DFT results

Formula & System & Functional & Remark & Energy relative to the adsorbed state O* [eV] \\
\hline
subsurface interstitial O under the Al/Ru-terminated RuAl(110) surface & the most weakly bound atom of an adsorbed layer of 10.5 O atoms/nm² (8 per cell), with the others left on the surface, most stable site 2.15 to 4.3 Å deep & RPBE on rescaled rev-vdW-DF2 geometries & the same calculation in rev-vdW-DF2 missed its lab check on pure metals & 1.86 \\
interstitially dissolved oxygen just under the stepped (211) face of iridium & weakest-bound of 11 O_ads per cell (15.1 nm⁻²) taken to its lowest-energy site with depth between 2.15 and 4.3 Å, the rest remaining O_ads & BEEF-vdW on rescaled rev-vdW-DF2 geometries & the same calculation in rev-vdW-DF2 missed its lab check on pure metals & 2.03 \\
subsurface interstitial O under the stepped Ru(10-15) surface & the most weakly bound atom of an adsorbed layer of 14.8 O atoms/nm² (15 per cell), with the others left on the surface, most stable site up to 2.15 Å deep & rev-vdW-DF2 & this method missed its lab check on pure metals & 1.65 \\